Computed values

monoclinic Hg$_{3}$As$_{2}$I$_{2}$ (C2/m, #12), under an applied pressure of 1 GPa / DFT-LDA / volume 28.2 Å³ per atom
Ta9Sn2Pb (C2/m), -3.6% biaxial strain in the (100) plane, other dimensions held / GGA-PBEsol (remark: without LO-TO splitting) / highest zone-center phonon frequency 243 cm⁻¹
Cs4RbCuO2Se (P4/mmm) / HSE06 hybrid DFT (remark: doubtful: it includes the strain energy of another functional's geometry) / formation energy -1.05 eV per atom
triclinic SnGe$_{7}$Si$_{4}$ (P1, #1) / MACE-MPA-0 (machine-learned potential) (remark: without LO-TO splitting) / highest zone-center phonon frequency 395 cm⁻¹
tetragonal ordered Cs$_{1.5}$Rb$_{0.5}$Te (P$\bar{4}$m2, #115) / r2SCAN meta-GGA / lowest optical phonon at the zone centre (negative if imaginary) 37.25 cm⁻¹
monoclinic RhTeS$_{2}$ (C2/m, #12), +2.4% equibiaxial strain in (001) / r2SCAN meta-GGA (remark: without LO-TO splitting) / highest zone-center phonon frequency 352 cm⁻¹
RbICl (P-1) / r2SCAN meta-GGA / volume 41.4 Å³ per atom
rhombohedral Ga$_{2}$Al$_{2}$BP$_{5}$ (R3m, #160) / GGA-PBEsol (remark: without LO-TO splitting) / highest zone-center phonon frequency 704 cm⁻¹
Si4C3Ge (P-43m), +1.5% biaxial strain in the (001) plane / PBEsol+D3(BJ) / theoretical band gap 0.00 eV
orthorhombic ordered Sc$_{0.25}$Al$_{0.75}$N (Amm2, #38) / PET-MAD-S 1.6 (machine-learned potential) / volume 11.4 Å³ per atom
Cs4HgP2 (R-3m) / GW (G₀W₀@r²SCAN) / theoretical band gap 1.59 eV
trigonal TiSiC$_{2}$ (P3m1, #156), uniaxially strained by -3% along [0001], zero transverse strain / PET-MAD-S 1.6 (machine-learned potential) / energy relative to the unstrained cell 7.873 meV/atom / uniaxial stress, positive in tension -6.956 GPa
YScAg2 (P4/mmm) / r2SCAN meta-GGA / density of states within about 0.2 eV of the Fermi level 0.675 states/eV per atom / mean Fermi velocity 4.632 10⁵ m/s / Drude plasma energy (mean over directions) 4.675 eV / Drude plasma energy (in the basal plane) 4.944 eV / Drude plasma energy (along c) 4.084 eV / resistivity times mean free path, ρλ (mean over directions) 12.29 10⁻¹⁶ Ω m²
α-Ti, +0.5% [11$\bar{2}$0] uniaxial strain / MEAM (force field) / energy relative to the unstrained cell 0.165 meV/atom / uniaxial stress, positive in tension 0.596 GPa
tetragonal LaTaSbO (P4/nmm, #129) / HSE06 hybrid DFT / formation energy -1.79 eV per atom
Nb2AsP (Pc), +1.8% shear strain between [100] and [010] / r2SCAN meta-GGA (remark: without LO-TO splitting) / highest zone-center phonon frequency 366 cm⁻¹